Q: What does LDA on r2SCAN+rVV10 geometries give for a free-standing (011) film of 7 cation layers cut from antipolar orthorhombic (Pbca) HfO2 (indexed on a 10.0 × 5.2 × 5.0 Å cell, bare) (remark: not checked against measurements)?
A: The surface energy (mean of both faces) is 2.06 J m-2, the excess energy over the monoclinic bulk crystal (space group P21/c) is 694.0 meV per cation, the relative energy of the parent bulk polymorph, referenced to bulk monoclinic P21/c is 28.9 meV per cation and the magnitude of the vacuum-level offset between the two faces is 0.00 eV.

Q: What does HSE06 on r2SCAN+rVV10 geometries give for a free-standing (100) film of 6 cation layers cut from polar orthorhombic (Pca21) ZrO2 (polar axis c, with 2 NH3 taken up on each face per 26 Å² cell) (remark: not checked against measurements)?
A: The surface energy (mean of both faces, relative to the crystal and free NH3 at 0 K) is 0.56 J m-2, the energy measured from the monoclinic (P21/c) bulk and a reservoir of free NH$_3$ at 0 K is 212.8 meV per cation, the relative energy of the parent bulk polymorph, referenced to bulk monoclinic P21/c is 62.7 meV per cation and the adsorption energy per NH$_3$ relative to the bare film (negative if favorable) is -0.653 eV.

Task: estimate the r2SCAN+rVV10 result for a free-standing (110) film of 8 cation layers cut from monoclinic (P21/c) Hf0.5Zr0.5O2 (Hf and Zr in alternate planes, with 3 H2O taken up on each face per 38 Å² cell) (remark: this method missed its lab check).
Answer: surface energy (mean of both faces, relative to the crystal and free H2O at 0 K) -0.28 J m-2 and adsorption energy per H$_2$O relative to the bare film (negative if favorable) -1.653 eV

Task: estimate the LDA on r2SCAN+rVV10 geometries result for brookite TiO$_2$(100) (Pbca, free-standing slab, 6 cation layers) (hkl in the 9.2 × 5.4 × 5.1 Å cell setting, 1 HCl/28 Å² adsorbed on each face) (remark: not checked against measurements).
Answer: surface energy (mean of both faces, relative to the crystal and free HCl at 0 K) 0.32 J m-2 and adsorption energy per HCl relative to the bare film (negative if favorable) -1.547 eV